{"formula": "CaRhAl5", "sg": "P4/mmm", "case": "Na substituting for Ca, 1 in 4", "xc": "PBEsol+DMFT", "largest lasting moment of a d shell in the paramagnet [μB]": 0.032, "largest instantaneous moment of a d shell [μB]": 1.094}
{"formula": "Ir3PtB8", "sg": "Fmm2", "xc": "DFT-r2SCAN", "mean distance from Pt to its 8 nearest neighbours [Å]": 2.238}
{"formula": "AgSn2GeAs4", "sg": "I-42m, tetragonal", "case": "neutral silver monovacancy (V_Ag), 32-atom cell, from the pure elements", "xc": "r2SCAN+rVV10", "remark": "doubtful: it includes the strain energy of another functional's geometry", "defect formation energy [eV]": -0.17}
{"formula": "V5Mo3", "sg": "P4/mmm", "xc": "HISS", "theoretical band gap [eV]": 0.00}
{"formula": "Sr-Pd-Sn-Bi compound Sr3PdSn3Bi2", "sg": "P-62m, hexagonal", "case": "(10-10) slab, 14.1 Å film", "xc": "DFT-HSE06", "remark": "doubtful", "work function [eV]": 3.01}
{"formula": "Ta-W-Mo compound TaWMo14", "sg": "P4/mmm, tetragonal", "case": "neutral tantalum-on-molybdenum antisite defect (Ta_Mo) (site 5 of 5), 32-atom cell", "xc": "DFT-HSE06", "density of states within about 0.4 eV of the Fermi level [states/eV per atom]": 0.401}
{"formula": "silver cadmium aluminum telluride AgCdAlTe3", "sg": "Cm, monoclinic", "case": "(010) slab, 8.9 Å film", "xc": "HISS+SOC", "theoretical band gap [eV]": 2.48}
{"formula": "In7As5Sb2", "sg": "Immm", "case": "neutral In vacancy (site 2 of 4), 28-atom cell, from the pure elements", "xc": "DFT-PBEsol", "defect formation energy [eV]": 1.76}
{"formula": "barium iron tin oxide Ba3Fe2SnO9", "sg": "P-3m1, trigonal", "xc": "rMS-RPBEl", "theoretical band gap [eV]": 0.00}
{"formula": "VMo4Ge3", "sg": "C2/c", "case": "neutral Ge vacancy (next to 2 Ge and 8 Mo), 32-atom cell", "xc": "r2SCAN+SOC", "density of states within about 0.4 eV of the Fermi level [states/eV per atom]": 0.654}
{"formula": "Na2Cu2ZrS4", "sg": "C2/m", "case": "(010) surface, 5.5 Å film", "xc": "AM05", "ionization energy [eV]": 3.62}
{"formula": "Ru2Al11Pb", "sg": "Imm2", "case": "close pair", "xc": "DFT-HSE06", "remark": "doubtful: it includes the strain energy of another functional's geometry", "interaction energy of the pair (negative for attraction) [eV]": 0.265}
{"formula": "Ti6IrPd", "sg": "Pm-3", "xc": "r2SCAN+rVV10", "density of states within about 0.4 eV of the Fermi level [states/eV per atom]": 1.259}
{"formula": "MgCu2GeSe4", "sg": "I-42m", "case": "neutral Cu vacancy, 32-atom cell, from the pure elements", "xc": "DFT-r2SCAN", "defect formation energy [eV]": 0.51}
{"formula": "B5N3As2", "sg": "Cm", "xc": "vdW-DF-C09", "remark": "doubtful: it includes the strain energy of another functional's geometry", "energy of formation [eV/atom]": -0.45}
{"formula": "TiNb3", "sg": "P4/mmm", "case": "Zr substituting for Ti, 1 in 8", "xc": "DFT-r2SCAN", "lattice constant a [Å]": 4.662, "lattice constant c [Å]": 3.291, "mean distance from the doped site to its 8 nearest neighbours [Å]": 2.904, "change in volume per atom [%]": 0.908}
{"formula": "Sc-Mn-Ni-Cu compound ScMnNi3Cu3", "sg": "R3, rhombohedral", "xc": "DFT-r2SCAN", "net moment [μB/atom]": 0.56}
{"formula": "ordered Cd0.25Hg0.25Zn0.5SnSb2", "sg": "C2, monoclinic", "xc": "SOGGA", "remark": "doubtful: it includes the strain energy of another functional's geometry", "energy of formation [eV/atom]": 0.07}
{"formula": "Ca2Mn3ReO16", "sg": "Cm", "xc": "PET-OMAD-S+D3(BJ) (machine-learned potential)", "volume [Å³/atom]": 14.4}
{"formula": "Ti-Sn compound Ti5Sn", "case": "(100) surface slab, about 8 Å thick", "xc": "DFT-r2SCAN", "density of states within about 0.2 eV of the Fermi level [states/eV per atom]": 1.147}
{"formula": "Sc4C2SbP", "sg": "P-6m2", "xc": "DFT-r2SCAN", "lattice constant a [Å]": 3.420, "lattice constant c [Å]": 13.41}
{"formula": "HgZn2SSe2", "sg": "Imm2, orthorhombic", "xc": "DFT-r2SCAN", "mean electron mass [m_e]": 0.09}
{"formula": "lanthanum zinc gallium germanide LaZn2GaGe", "sg": "Imm2, orthorhombic", "case": "(100) slab, 8.5 Å film", "xc": "r2SCAN+SOC", "remark": "doubtful", "density of states within about 0.2 eV of the Fermi level [states/eV per atom]": 0.442}
{"formula": "In4NP2As", "sg": "Pmm2, orthorhombic", "case": "sulfur incorporated on the phosphorus sublattice (S_P), 1 in 8", "xc": "DFT-r2SCAN", "lattice constant a [Å]": 4.056, "lattice constant b [Å]": 8.165, "lattice constant c [Å]": 5.682, "mean distance from the doped site to its 4 nearest neighbours [Å]": 2.629, "change in volume per atom [%]": 0.576}